Simulation summary

Formula	Theory	Remark	Energy of dissociation at 0 K [eV]
gas-phase dissociation GaCl(NMe2)⁺ → GaCl⁺ + NMe2	ωB97M-V//ωB97X-D3(BJ)	not checked against measurements	3.45